Q: What does PBE+D3(BJ) give for a 2D sheet of WSeTe?
A: The ΔEf is -0.17 eV per atom.

Task: estimate the PET-OMat-S (machine-learned potential) result for CsSnIClBr [Pmmm] (1/1 SL).
Answer: average volume per atom 42.1 A^3/atom